Simulation summary

1. tin-oxo resist model compound Sn(CH3)(OH)2-OSn(OH)2CH3 undergoing Sn–O cleavage by H2SO4 in aqueous medium, extra explicit H2O: 3, etchant: 1 mol/L, preassociated, pathway: metal binds incoming ligand first: r²SCAN-D4/SMD//B3LYP-D4 (remark: this method missed its lab check; includes the metal's uptake of water; the metal may hold too few waters; forms with a further bridge, which can be much lower, were left out) G(reactant complex) − G(separated reactants) at 25 °C -72.4 kJ mol⁻¹, first transition-state free energy referenced to the reactants at infinite separation (tin–oxygen bond formation, 25 °C) -56.3 kJ mol⁻¹
2. monoclinic ZrO2 [P2_1/c], Ta on the Zr site (Ta_Zr), spin state with total moment 0 μB for defect charge +1 and 1 μB for defect charge 0: HSE06 (remark: the host also self-traps holes; such energies were too low in their lab check) vertical emission energy for radiative hole capture at charge state 0 3.77 eV
3. α-Al2O3 [R-3c], Mg on the Al site next to N on the O site (Mg_Al–N_O), charge 0, spin 1, about C1 symmetry, nucleus: N with 3 Al at 1.91 to 2.25 Å and 1 Mg at 2.30 Å, part of the defect and with the most spin: DD-PBE0 on HSE06 geometries ¹⁴N isotropic hyperfine coupling constant 15.5 MHz, ¹⁴N dipolar HFCC A_dip (A∥ = A_iso + 2A_dip) -20.6 MHz, ¹⁴N quadrupole coupling constant e²qQ/h -6.47 MHz, Voronoi atomic spin population ρ 1.629 electrons
4. amorphous 1:3:6 indium-gallium-zinc oxide, O atom (of a hydroxyl; neighbours Zn at 1.94 Å (which has 4 O), Zn at 1.99 Å (5 O), Zn at 2.07 Å (5 O); H at 0.991 Å; 0.99 Å from the defect) at interstitial H (charge +1; as a hydroxyl; nearest metals Zn at 2.3 Å, Zn at 2.4 Å, Zn at 2.5 Å, Ga at 2.8 Å and Zn at 2.8 Å): HSE06 on r²SCAN geometries (remark: such values missed their lab check; a learned potential made the glass) oxygen-17 quadrupolar coupling C_Q -4.67 MHz, quadrupolar asymmetry parameter ηQ 0.33
5. α-cristobalite SiO2(101) with a single-silanol density of 4.9 nm⁻², band of the Si-O stretch of O bonded to Hf and Si (mixed with the Hf-O stretch of O bonded to Hf and Si; one mode per cell) at the reacting site before the step O-HfCl3* + H2O2 → O-HfCl2(OOH)* + HCl (earlier: HfCl4 binds at O-H and loses Cl as HCl), 1.6 nm² surface cell: rev-vdW-DF2 average bond length for the stretching mode 1.631 Å
6. single Al atom adsorbed on the Ag(111) surface at a biaxial tensile strain of 3%: transition-state theory on PBEsol with r²SCAN+rVV10's prefactor (remark: not checked against measurements; only a scale, as the barrier is under 3 kT) hopping rate per path in the easiest direction at 25 °C 5.9e+11 s⁻¹, hopping rate per path in the easiest direction at 100 °C 8.1e+11 s⁻¹, hopping rate per path in the easiest direction at 250 °C 1.2e+12 s⁻¹, hopping rate per path in the easiest direction at 400 °C 1.4e+12 s⁻¹
7. O interstitial near the amorphous Al2O3/amorphous In3GaZn2O8 interface, 2.4 Å into the amorphous In3GaZn2O8 from interface 1, bonded to 2 Ga + 1 O at charge +2, bonded to 2 Ga + 1 Zn at charge -2, Fermi level at the VBM of amorphous In3GaZn2O8, against O2 molecules: r2SCAN (remark: one site in one model; not converged with the cell's size; not checked against measurements) ΔHf (q = +2) 1.33 eV
8. initial TS of Si-N bond breaking in Si(NHSiH3)2(NH2)-NH2 (silicon nitride cluster model) by HF2⁻ in the presence of NH4⁺ in aqueous solution, 3 further explicit waters, etchant at 1 mol/L, its parts already together, associative path; at this point: Si-F forms: ωB97M-V/SMD//B3LYP-D4 Si-N WBO (bond to leaving group) 0.55, q_IAO(central Si) 1.74 e, intrinsic atomic orbital (IAO) charge of the departing nitrogen -0.78 e, Wiberg bond order of the Si–F bond being formed 0.17
9. elementary step AlI3* → AlI2* + I* on NiAl(110) (Al/Ni termination, PF3 precoverage 3.2 nm⁻²), supercell area of 0.94 nm²: rev-vdW-DF2 (remark: the saddle has no imaginary mode on a rigid slab; the layer rearranges into a higher form than its reference, and a lower one may exist; an earlier saddle may be higher) r(Al···I) of the scissile bond in the transition structure 3.33 Å, transition-state net Bader charge of the adsorbate 0.10 e, zero-point energy correction to the forward activation energy 0.00 eV
10. six-coordinated surface site of GaF3(01-12), reaction Ga* + 3 F* + 3 Si(CH3)3(OCH3)(g) → Ga vacancy + Ga(OCH3)3(g) + 3 SiF(CH3)3(g) at a top Ga atom (originally bonded to 6 F), 2.01 nm² supercell: RPBE//r²SCAN+rVV10 (remark: r2SCAN+rVV10 missed its lab check on which materials etch) energy of the overall reaction per atom removed 1.19 eV
11. diamond cubic Si [Fd-3m], substitutional Sn atom next to interstitial Ni (Sn_Si–Ni_i), charge +1, spin 1/2, about Cs symmetry, nucleus: Si with 1 Ni at 2.26 Å and 4 Si at 2.34 to 2.47 Å, 2.26 Å from the atom with the most spin: DD-PBE0 on HSE06 geometries (remark: sensitive to the k-mesh) Voronoi atomic spin population ρ 0.054 electrons
12. nitrogen substituting for oxygen near the interface of amorphous Al2O3 on amorphous InGa3Zn2O8, 0.2 Å deep in a-InGa3Zn2O8, measured from interface 1: HSE06 (remark: one site in one model; a metastable level; the glass itself may hold the carrier; includes a wider rearrangement of the stack; this method missed its lab check) Fermi level above the amorphous InGa3Zn2O8 VBM at which charge states +2 and +1 have equal formation energy 2.43 eV
13. clean β-Ga2O3(010) surface, surface O atom (bonded to 2 Ga, and to Zn of the adsorbate; 0.1 Å below the adsorbate-free surface's top heavy atom) beside reacted ZnEt2 (split into C2H5Zn (on Ga and O) and C2H5 (on Ga)), adsorbed at a surface density of 0.73 × 10¹⁴ per cm²: HSE06 ΔSCF on r²SCAN+rVV10 geometries (remark: its lab check passed, but had no case like this; the surface is metastable, as it has a lower form; other products may be lower) EB(O 1s) (adsorbate-free surface E_vac = 0, calibrated to one experimental line) 536.43 eV, O 1s relative binding energy (substrate line set to zero) 0.14 eV
14. CoSi2 [Fm-3m], F trapped at a vacancy of Si: r²SCAN+rVV10 on rescaled r²SCAN geometries (remark: not checked against measurements) log10 of the vacancy-to-host-atom ratio at which half of the fluorine is trapped at 100 °C -15.0, log10 of the vacancy-to-host-atom ratio at which half of the fluorine is trapped at 400 °C -8.1, log10 of the vacancy-to-host-atom ratio at which half of the fluorine is trapped at 800 °C -4.9
15. gas-phase protolysis Ru(CH3)Cp(CO)2 + CH3OH → Ru(CH3O)(CH3)(CO)2 + CpH: transition-state theory with Eckart tunneling on ωB97M-V//ωB97X-D3(BJ) (remark: this method missed its lab check on rates) log10 P_rxn (per collision, T = 100 °C, high-pressure limit) -25.1, log10 P_rxn (per collision, T = 200 °C, high-pressure limit) -20.7, log10 P_rxn (per collision, T = 300 °C, high-pressure limit) -17.9, log10 P_rxn (per collision, T = 400 °C, high-pressure limit) -16.0
16. gaseous Se(OEt), name: ethoxoselenium: binary-encounter-Bethe (BEB) theory on G0W0 levels//ωB97X-D3(BJ) (remark: not checked against measurements) electron-impact total ionization cross section (TICS) at 10 eV 0.267 Å², electron-impact total ionization cross section (TICS) at 12 eV 0.873 Å², electron-impact total ionization cross section (TICS) at 15 eV 2.13 Å², electron-impact total ionization cross section (TICS) at 20 eV 4.64 Å², electron-impact total ionization cross section (TICS) at 30 eV 8.30 Å², electron-impact total ionization cross section (TICS) at 50 eV 11.2 Å²
17. a single Ta adatom at an A step (with a square microfacet) of Pd(111): transition-state theory on r²SCAN+rVV10 with PBEsol's prefactor (remark: this method missed its lab check on barriers; the adatom is metastable, as it's lower once it enters or rearranges the surface; the program warned about an electronic state; the slab's magnetism may be an artefact; the prefactor is assumed, and may be tenfold off) intralayer hop rate per path on the terrace, 25 °C 1e+10 s⁻¹, intralayer hop rate per path on the terrace, 100 °C 3.3e+10 s⁻¹, intralayer hop rate per path on the terrace, 250 °C 1.2e+11 s⁻¹
18. C2H5(ads) on Ir(111) with an initial EtCp coverage of 1.9 per nm², supercell area of 1.61 nm²: rev-vdW-DF2 (remark: this method missed its lab check on clean surfaces) formation energy relative to CH4(g) and H2(g) 0.80 eV
19. gas-phase reaction Mo(CO)5 + C6H5OH → MoH(OC6H5)(CO)5, second reactant: a molecular model of a phenolic hydroxyl; surface modeled: an oxidised carbon mask, or a resist: ωB97X-D3(BJ) (remark: the path may end in a higher isomer of the product) H···O separation in the product after cleavage of this bond 3.64 Å, H–O Mayer bond order in the product (broken bond) 0.02
20. interstitial O near the SiO2/4H-SiC interfaces on both polar faces, 0.6 Å into the amorphous SiO2 from interface 2, the C face, (000-1), of 4H-SiC against SiO2, bonded to 1 C + 2 Si at charge +2, bonded to 2 Si at charge -2: HISS (remark: one site in one model; shallow levels aren't counted) stable charge state at the VBM of 4H-SiC 0.00 e, lowest-formation-energy charge state at the 4H-SiC conduction band minimum -2 e
21. monoclinic (P21/c) Hf0.75Zr0.25O2 with Sc on 12.5% of the cation sites and compensating vacancies on 3.12% of the O sites, stress-free, one quasi-random Hf21Zr7Sc4O62 cell: r2SCAN (remark: not checked against measurements) energy above the polar orthorhombic phase (Pca2_1) -54.3 meV per formula unit
22. NbAl3 [I4/mmm], Cl trapped at a vacancy of Al, energetically most favorable Al site: PBEsol on rescaled r²SCAN geometries (remark: not checked against measurements) log10 of the vacancy-to-host-atom ratio at which half of the chlorine is trapped at 100 °C -59.4, log10 of the vacancy-to-host-atom ratio at which half of the chlorine is trapped at 400 °C -32.9, log10 of the vacancy-to-host-atom ratio at which half of the chlorine is trapped at 800 °C -20.7
23. rutile TiO2 with 1 Nd for Ti and 1 Ta for Ti in 16 formula units, lowest arrangement found, stress-free, space group Cm, the ideal rutile cell's axes a ≤ b, single domain at 0 K and fixed strain: LDA (remark: the same calculation in r2SCAN+rVV10 missed its lab check; the rutile cell is partly reconstructed; the rutile cell can't hold a distortion that may lower it; the cell is polar, so this may be a frozen ferroelectric's response; undoped rutile TiO2 comes out much too soft) secant permittivity along b between ±1 MV/cm 188, polarization change ΔP along b under a field of 1 MV/cm applied in the stiffer sense 15.87 μC/cm2, volumetric capacitive energy density at 1 MV cm⁻¹ along b, for the field sign giving the smaller induced polarization 7.10 J/cm³, b-axis polarization induced by a 1 MV/cm field of the softer polarity 17.29 μC/cm2, stored energy density U under an electric field of 1 MV/cm in the more polarizable sense along b 7.45 J/cm³
24. hydrogen-terminated 4H-SiC(0001) with one Si-H bond per top-layer Si atom, etch step (*C)3Si• + C2F6(g) → (*C)3SiF + CF3(CF2)(g) (the dangling bond taking F from C2F6), cell area 0.98 nm²: r²SCAN+rVV10 (remark: on the hexagonally stacked one of this polytype's two terraces) Si-F distance at the transition state (a bond that the reaction forms) 2.17 Å, fluorine–carbon separation in the transition state for the bond that breaks 1.63 Å, lower bound for the imaginary wavenumber at the transition state 680 cm^-1
25. elementary step CH3CH2OH* → CH2CH2OH* + H* on (CH3)3CN-covered Mo(110) with 2.9 preadsorbed (CH3)3CN per nm², supercell area of 1.75 nm²: rev-vdW-DF2 (remark: this method missed its lab check on clean surfaces' barriers) Ea from the adsorbed reactant 1.00 eV, reverse activation barrier from the separately adsorbed products 1.32 eV, transition-state energy relative to the gas-phase reactant 0.38 eV
26. Au on Si's site with added H near the interface of HfO2/SiO2 on Si0.75Ge0.25(001) strained to Si, 3.0 Å into the Si0.75Ge0.25 from interface 1, the upper (001) face of Si0.75Ge0.25 against SiO2: HISS (remark: one site in one model; not checked against measurements) passivation energy referenced to molecular H2 (negative = exothermic, EF at mid-gap of Si0.75Ge0.25) 0.17 eV
27. Ti5Si3 [P6_3/mcm], Hf diffusion by exchange with a vacancy, replacing titanium, with a titanium-site vacancy as its partner: r2SCAN (remark: a structure wasn't relaxed in its final electronic state) Hf magnetic moment in the lowest-energy configuration 0 μB, relaxation volume in the lowest-energy state -1.5 Å3, minimum Hf-Si distance in the ground state 2.62 Å, minimum Hf-Ti distance in the ground state 3.15 Å
28. Ge(SiH3)2(OH)-SiH3 + OH⁻ + N(CH3)4⁺ (aq), TS3 of Ge-Si cleavage, SiGe cluster model, 3 further explicit waters, etchant at 1 mol/L, its parts already together, associative path; at this point: H transfer: B3LYP-D4/C-PCM internuclear distance of the scissile Ge–Si bond to the leaving group 4.126 Å, magnitude of the imaginary vibrational frequency 1164 cm^-1
29. adsorbed C2H4 on the Al-terminated ZrAl3(110) slab in the D0₂₃ structure: rev-vdW-DF2 shortest C-Al distance (adsorbate C, surface Al) 2.00 Å, longest intra-adsorbate C-H bond length 1.11 Å, C-C bond length of the adsorbed species 1.54 Å
30. BN [F-43m], vanadium on the B site: HSE06 nearest-neighbour distance dNN of V (neighbour: N), charge +2 1.74 Å, off-center displacement of V (charge state +2) 0.02 Å, nearest-neighbour distance dNN of V (neighbour: N), charge +1 1.77 Å, off-center displacement of V (charge state +1) 0.02 Å, nearest-neighbour distance dNN of V (neighbour: N), charge 0 1.81 Å, off-center displacement of V (charge state 0) 0.01 Å
31. periodic bulk crystal of ZnF2 [P42/mnm], etch reaction ZnF2(s) + PEt3(g) → ZnF2(PEt3)(g): HSE06-D3(BJ)//r²SCAN+rVV10 (remark: only r2SCAN+rVV10 has a lab check's verdict) energy of the overall reaction per atom removed 1.35 eV
32. amorphous 5:1:6 indium-gallium-zinc oxide, O atom (bonded to 1 In and 3 Zn; 3.14 Å from the defect) (the higher in coupling of 2 such) at an O vacancy (charge 0; the missing O was bonded to 1 In, 1 Ga and 2 Zn; nearest metals Ga at 1.4 Å, Zn at 1.6 Å, Zn at 1.7 Å, In at 2.7 Å and Zn at 3.3 Å): r2SCAN (remark: such values missed their lab check; a learned potential made the glass; the sign means little, as η is near 1) oxygen-17 quadrupolar coupling C_Q 1.31 MHz, quadrupolar asymmetry parameter ηQ 0.91